Calculated properties

PW91 run on AuMnSb (No. 129) finished: magnetization M = 1.1 Bohr magnetons per atom
PBE+U run on SrMnSiO4 (No. 19) finished: magnetization M = 0.0 Bohr magnetons per atom
GGA-PBE run on Mn6IrFeN2 (No. 225), (001) in-plane biaxial strain of -1.2% (remark: doubtful) finished: magnetization M = 0.5 Bohr magnetons per atom
r²SCAN run on Ag2SnV3O8 (No. 9) finished: magnetization M = 0.0 Bohr magnetons per atom
WC run on Li2FeTe2 (No. 115) (remark: not the ground state) finished: magnetization M = 0.8 Bohr magnetons per atom
r²SCAN run on BiRuFe2O6 (No. 146), P = 2.5 GPa (remark: not the ground state) finished: magnetization M = 0.7 Bohr magnetons per atom
GGA-PBEsol run on VSi4C5 (No. 44), constrained to the NbSi4C5 lattice finished: magnetization M = 0.1 Bohr magnetons per atom
r²SCAN run on FePd2Pt (Fmmm), spins alternating (010) planes finished: magnetization M = 0.0 Bohr magnetons per atom
PBE+U run on MgCoF5 (No. 15) finished: magnetization M = 0.0 Bohr magnetons per atom
rev-vdW-DF2 run on CoSbO3 (No. 99), (001) in-plane biaxial strain of -1.6% finished: magnetization M = 0.0 Bohr magnetons per atom
GGA-PBEsol run on EuZn3 (No. 225), constrained to the EuAu3 lattice finished: magnetization M = 1.7 Bohr magnetons per atom
MS2 run on BaFe2ZrO6 (No. 123) finished: magnetization M = 0.2 Bohr magnetons per atom
HSE run on MoReS4 (P-6m2), at 1 GPa finished: magnetization M = 0.2 Bohr magnetons per atom
GGA-PBEsol run on H4CuO2Cl2 (C2/m) (remark: not the ground state) finished: magnetization M = 0.1 Bohr magnetons per atom
r²SCAN run on Cr3AlB6O15 (No. 146) finished: magnetization M = 0.1 Bohr magnetons per atom
GGA-PBE run on KNi3Sn3 (Pmmn) finished: magnetization M = 0.0 Bohr magnetons per atom